## CdO, sheet
LDA results
ΔH_f: -0.79 eV/atom